First-principles data

| formula | system | method | Bader charge of W (ground state) [e] | Bader charge of W (with the core hole, counting its charge) [e] |
|---|---|---|---|---|
| bare (110)-oriented tungsten surface | surface W atom (bonded to 10 W, and to 2 C of the adsorbate; level with the adsorbate-free surface's top heavy atom) beside intact adsorbed hexafluoroacetylacetone (enol), coverage 0.88 per nm² | r²SCAN on r²SCAN+rVV10 geometries | 0.26 | -0.34 |